With PBE0-D3(BJ)//ωB97X-D3(BJ), we obtain for the gas-phase dissociation Ir(PMe3) → Ir + PMe3 (remark: not checked against measurements; includes a large, rough spin-orbit shift) a bond dissociation energy at 0 K of 2.73 eV.
With r²SCAN-D4//ωB97X-D3(BJ), we obtain for the fragmentation of CoS into cobalt and sulfur atoms in the vapor phase (remark: not checked against measurements) a bond dissociation energy at 0 K of 3.95 eV.
Calculations on the gas-phase dissociation Ru(PMe3) → Ru + PMe3 with r²SCAN-D4//ωB97X-D3(BJ) (remark: not checked against measurements; an atom's spin-orbit lowering may be too small) yield a bond dissociation energy at 0 K of 1.55 eV.
With B2GP-PLYP-D3(BJ)//ωB97X-D3(BJ), we obtain for the gas-phase dissociation MoCl(PMe3)2 → Mo(PMe3)2 + Cl (remark: not checked against measurements) a bond dissociation energy at 0 K of 5.06 eV.
With PBE0-D3(BJ)//ωB97X-D3(BJ), we obtain for the reaction SeH(NH$_2$)(g) → Se(NH$_2$)(g) + H(g) (remark: not checked against measurements) a bond dissociation energy at 0 K of 2.70 eV.
Calculations on the reaction GeH$_3$(NiPr$_2$)(g) → GeH$_2$(NiPr$_2$)(g) + H(g) with ωB97M-V//ωB97X-D3(BJ) (remark: not checked against measurements) yield a bond dissociation energy at 0 K of 3.31 eV.
With ωB97M-V//ωB97X-D3(BJ), we obtain for the gas-phase dissociation NHBr → NH + Br (remark: not checked against measurements) a bond dissociation energy at 0 K of 2.09 eV.
With ωB97M-V//ωB97X-D3(BJ), we obtain for the reaction TeOCl(g) → TeCl(g) + O(g) (remark: not checked against measurements) a bond dissociation energy at 0 K of 3.46 eV.
With ωB97M-V//ωB97X-D3(BJ), we obtain for the gas-phase dissociation TeHEt → TeH + C2H5 (remark: not checked against measurements) a bond dissociation energy at 0 K of 2.10 eV.
With ωB97M-V//ωB97X-D3(BJ), we obtain for the gas-phase dissociation TiCl3(OtBu) → TiCl3 + OtBu (remark: not checked against measurements) a bond dissociation energy at 0 K of 4.03 eV.
Calculations on the reaction SeO$_2$Br(g) → SeOBr(g) + O(g) with r²SCAN-D4//ωB97X-D3(BJ) (remark: not checked against measurements) yield a bond dissociation energy at 0 K of 2.69 eV.
With r²SCAN-D4//ωB97X-D3(BJ), we obtain for the gas-phase dissociation Mo(NtBu)2(NMe2)2 → Mo(NtBu)2(NMe2) + NMe2 (remark: not checked against measurements) a bond dissociation energy at 0 K of 3.06 eV.
Calculations on the gas-phase dissociation RhO(OH) → Rh(OH) + O with r²SCAN-D4//ωB97X-D3(BJ) (remark: not checked against measurements) yield a bond dissociation energy at 0 K of 4.64 eV.
With PBE0-D3(BJ)//ωB97X-D3(BJ), we obtain for the gas-phase dissociation GaCl2(NMe3) → GaCl(NMe3) + Cl (remark: not checked against measurements) a bond dissociation energy at 0 K of 2.70 eV.
Calculations on the gas-phase dissociation WHF2 → WHF + F with B2GP-PLYP-D3(BJ)//ωB97X-D3(BJ) (remark: not checked against measurements; a ground state's spin is unsure) yield a bond dissociation energy at 0 K of 5.91 eV.
With PBE0-D3(BJ)//ωB97X-D3(BJ), we obtain for the gas-phase dissociation PH2(NEt2) → PH(NEt2) + H (remark: not checked against measurements) a bond dissociation energy at 0 K of 2.96 eV.
Calculations on the gas-phase dissociation SiF3(NMe2) → SiF3 + NMe2 with PBE0-D3(BJ)//ωB97X-D3(BJ) (remark: not checked against measurements) yield a bond dissociation energy at 0 K of 4.31 eV.
Calculations on the reaction SnOF$_2$(g) → SnOF(g) + F(g) with PBE0-D3(BJ)//ωB97X-D3(BJ) (remark: not checked against measurements) yield a bond dissociation energy at 0 K of 3.52 eV.
Calculations on the reaction CHFBr$_2$(g) → CHBr$_2$(g) + F(g) with CCSD(T)//ωB97X-D3(BJ) (remark: not checked against measurements) yield a bond dissociation energy at 0 K of 4.57 eV.
Calculations on the gas-phase dissociation GaMe2Ph → GaMePh + CH3 with PBE0-D3(BJ)//ωB97X-D3(BJ) (remark: not checked against measurements) yield a bond dissociation energy at 0 K of 3.18 eV.
With r²SCAN-D4//ωB97X-D3(BJ), we obtain for the reaction TeHI(g) → TeI(g) + H(g) (remark: not checked against measurements) a bond dissociation energy at 0 K of 2.44 eV.
Calculations on the gas-phase dissociation HfCl(OEt) → HfCl + OEt with CCSD(T)//ωB97X-D3(BJ) (remark: not checked against measurements; the spin-orbit correction may lower a closed shell slightly too much; a structure keeps a stray imaginary mode) yield a bond dissociation energy at 0 K of 5.47 eV.
Calculations on the gas-phase dissociation BO(OH) → BO + OH with CCSD(T)//ωB97X-D3(BJ) (remark: not checked against measurements) yield a bond dissociation energy at 0 K of 6.06 eV.
Calculations on the gas-phase dissociation ScCl2(OEt) → ScCl(OEt) + Cl with ωB97M-V//ωB97X-D3(BJ) (remark: not checked against measurements) yield a bond dissociation energy at 0 K of 5.23 eV.
With B2GP-PLYP-D3(BJ)//ωB97X-D3(BJ), we obtain for the gas-phase dissociation SnMe2I → SnMe2 + I (remark: not checked against measurements) a bond dissociation energy at 0 K of 1.86 eV.
Calculations on the gas-phase dissociation NHEt → NEt + H (parent molecule: ethylaminyl radical) with B2GP-PLYP-D3(BJ)//ωB97X-D3(BJ) (remark: not checked against measurements) yield a bond dissociation energy at 0 K of 3.57 eV.
With PBE0-D3(BJ)//ωB97X-D3(BJ), we obtain for the reaction ReO$_2$Cl(g) → ReO$_2$(g) + Cl(g) (remark: not checked against measurements) a bond dissociation energy at 0 K of 4.67 eV.
Calculations on the gas-phase dissociation OEt → HCHO + CH3 (parent molecule: ethoxyl radical) with r²SCAN-D4//ωB97X-D3(BJ) (remark: not checked against measurements; a structure keeps a stray imaginary mode) yield a bond dissociation energy at 0 K of 0.62 eV.
With CCSD(T)//ωB97X-D3(BJ), we obtain for the reaction ZnBrI(g) → ZnI(g) + Br(g) (remark: not checked against measurements) a bond dissociation energy at 0 K of 3.86 eV.
With CCSD(T)//ωB97X-D3(BJ), we obtain for the reaction InF$_2$Cl(g) → InF$_2$(g) + Cl(g) (remark: not checked against measurements) a bond dissociation energy at 0 K of 3.62 eV.
Calculations on the gas-phase dissociation YCl2(SMe) → YCl(SMe) + Cl with PBE0-D3(BJ)//ωB97X-D3(BJ) (remark: not checked against measurements) yield a bond dissociation energy at 0 K of 5.30 eV.
Calculations on the gas-phase dissociation BMe2Et → BMeEt + CH3 with ωB97M-V//ωB97X-D3(BJ) (remark: not checked against measurements) yield a bond dissociation energy at 0 K of 4.47 eV.